Simulation summary

| formula | system | method | remark | log10 of the forward rate constant in s⁻¹ (200 °C) | log10 of the forward rate constant in s⁻¹ (300 °C) | log10 of the forward rate constant in s⁻¹ (400 °C) |
|---|---|---|---|---|---|---|
| (CH₃)₃CN* dissociation into CH₃C(CH₂)(CH₃)N* and H* on the Si-terminated (112) surface of tetragonal MoSi₂ with 7.3 preadsorbed N atoms per nm² | 1.24 nm² surface supercell | harmonic transition-state theory on optB88-vdW//rev-vdW-DF2 | the same calculation in rev-vdW-DF2 missed its lab check on clean surfaces' barriers; the surface itself rearranges; an adsorbed state may be short-lived; the layer has a lower arrangement that the search missed; may include a further rebuilding of the surface | -5.3 | -2.1 | 0.1 |